Simulation summary

We ran r2SCAN meta-GGA on La5Sn2C2 (Pbam) and found that its elastic constant (C11) is 61.3 GPa, its elastic constant (C12) is 35.6 GPa, its elastic constant (C13) is 44.6 GPa, its elastic constant (C22) is 82.1 GPa, its elastic constant (C23) is 42.4 GPa and its elastic constant (C33) is 98.1 GPa.

When MoAlIn$_2$O$_6$ (R3) is calculated with r2SCAN+U, the gap slope with pressure is 5.0 meV/GPa, the computed gap slope with log volume is -0.96 eV, the computed least direct gap slope with log volume is -1.20 eV, the log moment slope with log volume is 0.11 and the hydrostatic bulk modulus is 191 GPa.